5-atom Pd cluster on bare Ta-terminated θ-TaN(0001), lowest-energy structure found, unreacted with the surface | DFT-PBEsol (remark: the same calculation in r2SCAN+rVV10 missed its lab check; a larger cell may hold a lower, longer shape) | −E_form per atom of the adsorbed cluster, relative to isolated adatoms (positive = stable): 0.05 eV | dissociation energy for loss of one atom as an isolated adatom: 0.07 eV | energy per atom above the bulk-metal reference: -1.02 eV | average energy per atom needed to remove all atoms of the cluster from the surface to vacuum as free atoms: 5.47 eV | energy required to break up into separate 3- and 2-atom clusters on the surface: 0.14 eV
In2 cluster on H-terminated Si(111) (one H per top Si atom), lowest-energy structure found, unreacted with the surface | HSE06+D3(BJ)//r²SCAN+rVV10 (remark: the same calculation in r2SCAN+rVV10 missed its lab check; rests on an intact structure that is metastable against reacting with the surface; the program warned about an electronic state) | −E_form per atom of the adsorbed cluster, relative to isolated adatoms (positive = stable): 0.22 eV | dissociation energy for loss of one atom as an isolated adatom: 0.43 eV | average energy per atom needed to remove all atoms of the cluster from the surface to vacuum as free atoms: 1.18 eV
Ru_4 adsorbed on NH-for-N substituted TiN(111) (the next N layer fully replaced by NH), lowest-energy structure found, unreacted with the surface | DFT-PBEsol (remark: the same calculation in r2SCAN+rVV10 missed its lab check; rests on an intact structure that is metastable against reacting with the surface; an idealized termination) | −E_form per atom of the adsorbed cluster, relative to isolated adatoms (positive = stable): 0.29 eV | energy per atom above the bulk-metal reference: 3.03 eV | average energy per atom needed to remove all atoms of the cluster from the surface to vacuum as free atoms: 4.74 eV | energy required to break up into separate 2- and 2-atom clusters on the surface: 3.39 eV
cluster of 5 Cu atoms on Rh(111), lowest-energy structure found, unreacted with the surface | r²SCAN+rVV10 (remark: this method missed its lab check; the slab's magnetism may be an artefact) | −E_form per atom of the adsorbed cluster, relative to isolated adatoms (positive = stable): 0.39 eV | dissociation energy for loss of one atom as an isolated adatom: 0.61 eV | energy per atom above the bulk-metal reference: 0.30 eV | average energy per atom needed to remove all atoms of the cluster from the surface to vacuum as free atoms: 3.84 eV | energy required to break up into separate 3- and 2-atom clusters on the surface: 0.84 eV
Al5 cluster adsorbed on the clean (-111) surface of monoclinic HfO2, lowest-energy structure found, unreacted with the surface | DFT-PBEsol (remark: the same calculation in r2SCAN+rVV10 missed its lab check; rests on an intact structure that is metastable against reacting with the surface) | −E_form per atom of the adsorbed cluster, relative to isolated adatoms (positive = stable): 0.59 eV | dissociation energy for loss of one atom as an isolated adatom: 0.93 eV
Ir_4 cluster on the clean wurtzite ZnO(10-10) surface, lowest-energy structure found, unreacted with the surface | rev-vdW-DF2 (remark: the same calculation in r2SCAN+rVV10 missed its lab check; rests on an intact structure that is metastable against reacting with the surface; the flat form isn't level) | −E_form per atom of the adsorbed cluster, relative to isolated adatoms (positive = stable): 2.16 eV | dissociation energy for loss of one atom as an isolated adatom: 3.06 eV | energy per atom above the bulk-metal reference: 2.68 eV | average energy per atom needed to remove all atoms of the cluster from the surface to vacuum as free atoms: 5.03 eV | energy required to break up into separate 2- and 2-atom clusters on the surface: 3.47 eV
cluster of 2 Al atoms on a single layer of 1T-PtSe2, lowest-energy structure found, unreacted with the surface | DFT-PBEsol (remark: the same calculation in r2SCAN+rVV10 missed its lab check; rests on an intact structure that is metastable against reacting with the surface) | −E_form per atom of the adsorbed cluster, relative to isolated adatoms (positive = stable): 0.09 eV | dissociation energy for loss of one atom as an isolated adatom: 0.17 eV | energy per atom above the bulk-metal reference: 1.47 eV | average energy per atom needed to remove all atoms of the cluster from the surface to vacuum as free atoms: 2.34 eV
Mo_3 on clean TiC(100), lowest-energy structure found, unreacted with the surface | RPBE (remark: the same calculation in r2SCAN+rVV10 missed its lab check; rests on an intact structure that is metastable against reacting with the surface) | −E_form per atom of the adsorbed cluster, relative to isolated adatoms (positive = stable): 0.72 eV | dissociation energy for loss of one atom as an isolated adatom: 1.26 eV | energy per atom above the bulk-metal reference: 1.78 eV | average energy per atom needed to remove all atoms of the cluster from the surface to vacuum as free atoms: 3.88 eV